Ru (Fm-3m), (1 1 0) surface, 8.0 Å film | AM05 | density of states N(E) averaged over approximately EF ± 0.2 eV 1.185 states/eV per atom
Ag3InZn3 (P63/m), (0001) surface, 9.3 Å film | r2SCAN (remark: doubtful) | density of states N(E) averaged over approximately EF ± 0.2 eV 0.365 states/eV per atom
Ta4FeRh, (101) film, about 8 Å thick | PBEsol | density of states N(E) averaged over approximately EF ± 0.2 eV 1.143 states/eV per atom
PtTe2 (C2/m) | GAM | density of states N(E) averaged over approximately EF ± 0.2 eV 0.319 states/eV per atom | average vF 4.854 10⁵ m/s
FeNbP (Pnma), (0 1 0) surface, 7.1 Å film | PBEsol | density of states N(E) averaged over approximately EF ± 0.2 eV 0.942 states/eV per atom | spin polarization around the Fermi energy -14.39 % | highest spin magnetic moment among all atomic sites 1.436 μ_B
BaCuBiAs (P4/nmm) | vdW-DF2 | density of states N(E) averaged over approximately EF ± 0.2 eV 0.561 states/eV per atom
Hf2Ti2N3 (C2/m) | HSE06 | density of states N(E) averaged over approximately EF ± 0.2 eV 0.336 states/eV per atom
AlCu5Pt6 (Cmmm), (0 1 0) surface, 5.9 Å film | r2SCAN+SOC | density of states N(E) averaged over approximately EF ± 0.2 eV 0.669 states/eV per atom
CGaV3 (Cmcm), (1 1 0) surface, 8.5 Å film | HSE12 | density of states N(E) averaged over approximately EF ± 0.2 eV 0.291 states/eV per atom
AuPt (P4/nmm) | WC | density of states N(E) averaged over approximately EF ± 0.2 eV 0.964 states/eV per atom | average vF 3.844 10⁵ m/s
ordered WSi1.5Ge0.5 (Amm2), (0 1 0) surface, 4.6 Å film | r2SCAN (remark: doubtful) | density of states N(E) averaged over approximately EF ± 0.2 eV 0.642 states/eV per atom
Ta5W4Zn, (101) film, about 13 Å thick ({510} on the underlying cubic axes), with Hf for the outermost Ta | PBEsol | density of states N(E) averaged over approximately EF ± 0.2 eV 0.732 states/eV per atom
AgMgSr2 (P4/mmm), (1 1 0) surface, 11.1 Å film | mBEEF (remark: doubtful) | density of states N(E) averaged over approximately EF ± 0.2 eV 0.805 states/eV per atom
NiSe4Y5 (I4/m), (0 0 1) surface, 11.4 Å film | PBEsol (remark: doubtful: the average over energy may be far from the value at the Fermi level itself, and can even change the other way) | density of states N(E) averaged over approximately EF ± 0.2 eV 0.654 states/eV per atom
Mn3TaTi2 (P4/mmm), (1 1 0) surface, 8.4 Å film | AM05 (remark: doubtful) | density of states N(E) averaged over approximately EF ± 0.2 eV 1.302 states/eV per atom
Zr2AuAg (P4/mmm), (110) surface, 8.6 Å film | r2SCAN+SOC | density of states N(E) averaged over approximately EF ± 0.2 eV 1.144 states/eV per atom